DFT results

GeSi7 (Cm), -2.4% biaxial strain in the (001) plane, other dimensions held / hybrid DFT (HSE06) / theoretical band gap: 0.9 eV
Sn2PtS4Se2 (C2/m), +0.5% biaxial strain in the (100) plane / GW (G0W0@HSE06) / theoretical band gap: 1.5 eV
tin disulfide (SnS₂) (P4₂/nmc, No. 137) / HSE06+D3(BJ) / theoretical band gap: 2.1 eV [measured: SnS2 (hexagonal, P-3m1): band gap = 2.3 eV]
ZnGa₂GeO₆ (R3, No. 146) / hybrid DFT (HSE06) / theoretical band gap: 4.4 eV
Si₂CGe (I4̄2d, No. 122) / DFT (LDA) / theoretical band gap: 0.4 eV
SnCGeSi₅ (Pmm2, No. 25), under +4.5% shear between [001] and [010] / hybrid DFT (HSE06) / theoretical band gap: 0.0 eV
Pb₃SrO₄ (Pm, No. 6) / DD-RSH-CAM / theoretical band gap: 3.2 eV
LaSrSi₄ (I4̄m2, No. 119) / HISS / theoretical band gap: 0.0 eV
Ga₄NPAs₂ (P4̄m2, No. 115) / hybrid DFT (HSE06) / theoretical band gap: 0.8 eV
AlV₃Nb₂ (R3̄m, No. 166), biaxial ε_∥ = -2.4%, (112̄0) plane / HSE12s / theoretical band gap: 0.0 eV
Nb2AlN (P63/mmc) / DFT (LDA) / theoretical band gap: 0.0 eV
Zn₃BeSe₄ (Pm, No. 6), biaxial ε_∥ = +1.6%, (010) plane / hybrid DFT (HSE06) / theoretical band gap: 2.7 eV
aluminum monotelluride (AlTe) (R3̄m, No. 166), (0001) in-plane biaxial strain of +1.5%, no out-of-plane cell relaxation / mTASK / theoretical band gap: 2.3 eV
Mo₅NbZr₂ (C2/m, No. 12), cell parameters taken from Ti₂NbMo₅ / optB86b-vdW / theoretical band gap: 0.0 eV
calcium metatantalate (CaTa₂O₆) (C2/m, No. 12) / r2SCAN+D3(BJ)-ATM / theoretical band gap: 4.8 eV [measured: CaTa2O6 (phase not stated): band gap = 4.0 eV]
InSbS₃ (C2/m, No. 12), biaxial ε_∥ = -0.5%, (100) plane / HSE06+D3(BJ) / theoretical band gap: 1.6 eV